TaW<sub>3</sub>GeSi<sub>7</sub> in Cm, no. 8; r2SCAN+SOC (remark: doubtful: it includes the strain energy of another functional's geometry); formation energy: -0.25 eV/atom
HfZrCN in R3m, no. 160; SevenNet-l3i5 (machine-learned potential); formation energy: -1.40 eV/atom
ordered Si<sub>0.5</sub>Ge<sub>0.25</sub>Sn<sub>0.25</sub> in Cm, no. 8; MS2 (remark: doubtful: it includes the strain energy of another functional's geometry); formation energy: 0.12 eV/atom
Sb4S3Se3 in Pm, sheet, 1 layer; PET-MAD-S 1.6+D3(BJ) (machine-learned potential); formation energy: -0.23 eV/atom
RuFe<sub>2</sub>Ni in P4/mmm, no. 123; GGA-PBEsol (remark: doubtful: it includes the strain energy of another functional's geometry); formation energy: 0.17 eV/atom
W2S3Se in Pm; MACE-MPA-0+D3(BJ) (machine-learned potential); formation energy: -0.85 eV/atom
HfZrSiGeO8 in I-4; r²SCAN; formation energy: -3.09 eV/atom
Pd2CdHg3Al2 in Pm; MACE-MPA-0 (machine-learned potential); formation energy: -0.20 eV/atom